We ran r2SCAN on tetragonal Ag1 C1 La2 Ni1 (P4/mmm) and found that its average La Bader charge is 1.44 e, its average Ni Bader charge is -0.25 e, its average Ag Bader charge is -1.16 e and its average C Bader charge is -1.46 e. When Zr3C2N (I4/mmm) is calculated with r2SCAN, the real relative permittivity (n² − k²) at 633 nm is 4.3 and the optical dielectric constant (imaginary part, 633 nm) is 7.0. We ran r2SCAN on monoclinic Na3 O4 Rh1 (P2/c) and found that its ΔHf is -1.38 eV atom⁻¹. We ran r2SCAN on LaPd4CuSb2 (R-3m) and found that its density of states at the Fermi energy is 0.48 per eV per atom. We ran r2SCAN+rVV10 on monoclinic Bi1 Cs3 Nd2 Se6 (C2/m) (remark: 4f levels left out) and found that its calculated lowest direct bandgap is 2.77 eV. When orthorhombic H3 Ru1 Sc1 (Cmc21) is calculated with r2SCAN + SOC, the VB spin splitting is 7 meV and the conduction-band spin splitting is 3 meV. We ran r2SCAN+rVV10 on hexagonal La3 Nb1 Sb5 (P63/mcm) and found that its average La Bader charge is 1.47 e, its average Nb Bader charge is 0.94 e and its average Sb Bader charge is -1.07 e. We ran r2SCAN+U on trigonal I6 K1 Tl1 U1 (P-31c) and found that its EFG Vzz (K) is -0.33 ×10²¹ V/m², its η of the EFG at K is 0.90, its size of the K NMR quadrupolar coupling CQ is 0.488 MHz, its maximum potassium nuclear quadrupole resonance (NQR) frequency is 0.275 MHz, its EFG Vzz (Tl) is 3.36 ×10²¹ V/m² and its η of the EFG at Tl is 0.17. We ran r2SCAN+U on cubic Cu3 Mn3 O8 (P4332) and found that its energy above the hull (EAH) is 16 meV/atom and its calculated density is 5.62 g/cc. When orthorhombic Bi4 La5 Se1 (Immm) is calculated with r2SCAN+rVV10, the interband ε2 at 0.5 eV is 3.3, the interband ε2 at 0.75 eV is 1.3, the interband ε2 at 1 eV is 1.6, the interband ε2 at 1.25 eV is 4.8, the interband ε2 at 1.5 eV is 8.3 and the interband ε2 at 2 eV is 9.3. When rhombohedral Ag1 Se6 Ti3 (R-3) is calculated with r2SCAN, the reflection dip wavelength λ_dip is 520 nm and the dip reflectance is 27 %. When monoclinic H1 La1 O1 Se1 (P21/m) is calculated with r2SCAN, the hole mass along the a-axis is 0.53 m_0, the hole effective mass along b is 1.0 m_0 and the out-of-plane hole effective mass (⊥ ab) is 30 m_0. We ran r2SCAN+U on quadruple perovskite YbCu3Mn4O12 and found that its saturation magnetization is 0.55 T and its spin polarization at EF is 100 %. We ran HSE06 on Fe2VSe4 (C2/m) and found that its calculated energy band gap is 0.29 eV. We ran r2SCAN on hexagonal Rh3 Sc7 (P63mc) and found that its magnetic moment is 0.03 μB/atom. We ran r2SCAN+rVV10 on trigonal Ba1 Ni3 Sr1 (P3m1) and found that its volume per atom is 25.9 Å³/atom. When monoclinic Au2 Ba6 O1 Pt1 (P21/c) is calculated with r2SCAN, the calculated energy band gap is 0.00 eV. We ran HSE06 on K2HfBr6 (Fm-3m) and found that its calculated energy band gap is 4.21 eV. When monoclinic Ag3 Ca1 O13 P3 (P21/m) is calculated with r2SCAN, the NN P–O separation is 1.49 angstrom, the NN Ag–O separation is 1.99 angstrom and the NN Ca–O separation is 2.25 angstrom. When Y2Pd4P3 (I-4m2) is calculated with r2SCAN, the EFG Vzz (Y) is 1.61 ×10²¹ V/m² and the η of the EFG at Y is 0.48. We ran r2SCAN + SOC on cubic N3 Ta1 Th1 (Pm-3m) and found that its ΔSO is 0.45 eV, its VB spin splitting is 0.00 meV, its valence-band spin-splitting strength αv is 0.00 eV Å, its split-off gap in the conduction band is 0.38 eV and its conduction-band spin splitting is 0.00 meV. We ran r2SCAN on cubic Al18 Mg3 Ta2 (Fd-3m) and found that its EFG Vzz (Ta) is -11.0 ×10²¹ V/m², its η of the EFG at Ta is 0.00, its size of the Ta NMR quadrupolar coupling CQ is 847 MHz and its maximum tantalum nuclear quadrupole resonance (NQR) frequency is 181 MHz. When monoclinic Ni4 Y3 Zn2 (C2/m) is calculated with r2SCAN, the orbital-resolved DOS at EF for Y 4d (eV⁻¹ per Y atom) is 0.73, the orbital-resolved DOS at EF for Ni 3d (eV⁻¹ per Ni atom) is 0.49 and the orbital-resolved DOS at EF for Zn 3d (eV⁻¹ per Zn atom) is 0.015. When tetragonal Mg1 Nb1 Ru2 (P4/mmm) is calculated with r2SCAN, the average atomic basin volume of magnesium from Bader analysis is 4.9 Å3, the average atomic basin volume of niobium from Bader analysis is 13.4 Å3 and the average atomic basin volume of ruthenium from Bader analysis is 21.1 Å3. When monoclinic C16H16CuN2S4 (P21/c) is calculated with r2SCAN+rVV10, the volume per atom is 11.1 Å³/atom. When orthorhombic Ga1 H4 Li1 (Cmcm) is calculated with r2SCAN shifted to the HSE06 gap, the refractive index n (λ → ∞) is 1.74, the electronic contribution to the dielectric constant is 3.01, the optical constant n at 589 nm is 1.77, the double refraction at long wavelengths is 0.037, the birefringence (λ = 589 nm) is 0.041 and the constringence is 29. When rhombohedral Ba1 Ir1 Na1 (R-3m) is calculated with r2SCAN, the ΔHf is -0.19 eV atom⁻¹. We ran r2SCAN on Sc4Pd5Au (C2/m) and found that its density of states at the Fermi energy is 0.61 per eV per atom. We ran r2SCAN on tetragonal Mo4 O12 Pa1 (I4/mmm) and found that its ⟨μ_spin(Mo)⟩ including induced moments is 0.95 μ_B. We ran r2SCAN on monoclinic Ba1 O6 P1 V1 (P21/c) and found that its electron effective mass mn* (density of states) is 11 m_0, its effective density of states for electrons at room temperature is 8.7e+20 per cm³, its energy separation to the next conduction band is 0.00 eV, its mh* is 4.9 m_0, its hole density-of-states effective mass is 4.4 m_0 and its effective density of states for holes at room temperature is 2.3e+20 per cm³. When tetragonal Ag1 Hf4 Zn1 (P4/mmm) is calculated with r2SCAN, the interband ε2 at 3 eV is 20 and the interband ε2 at 5 eV is 7.4. We ran r2SCAN+rVV10 shifted to the HSE06 gap on triclinic C17H13N3O (P-1) and found that its lowest photon energy with direct absorption coefficient α_dir ≥ 1 μm⁻¹ is 3.22 eV, its calculated absorption onset energy minus bandgap is 0.07 eV, its lowest photon energy with direct absorption coefficient α_dir ≥ 10 μm⁻¹ is 3.98 eV, its coefficient of direct absorption for 589 nm light is 0.00 per μm and its η_max of an ideal 0.5 μm thick solar cell (direct transitions only) is 1.7 %.